At the revTPSS level, Ag2GaBS4 in I-4 shows a computed VBM–CBM gap of 1.73 eV. At the optB88-vdW level, cubic YAg<sub>2</sub>Al in Fm-3m shows an average volume per atom of 19.9 A^3/atom. According to DFT (PBEsol), triclinic ordered CuInS<sub>0.5</sub>TeSe<sub>0.5</sub> in P1 has a Voigt–Reuss–Hill shear modulus of 22.45 GPa, an E<sub>Hill</sub> of 59.75 GPa, a maximum zone-centre phonon frequency ω<sub>max</sub> of the modelled cell of 293.5 cm^-1, a Cu<sub>2</sub>In<sub>2</sub>SSe<sub>3</sub>–Cu<sub>2</sub>In<sub>2</sub>STe<sub>3</sub> mixing energy (C2 endmembers as reference) of 2.379 meV per atom, a VRH Poisson's ratio of 0.331 and a polycrystalline longitudinal elastic wave velocity v<sub>l</sub> of 3.903 km/s. At the DFT (r2SCAN) level, Ag2AsOF5 in Imm2 shows a lowest zone-center optical phonon frequency (negative if imaginary) of -53.46 cm^-1, an orientationally averaged electronic relative permittivity ε<sub>r</sub>,∞ of 2.374 and a long-wavelength index of refraction (isotropic average) of 1.541.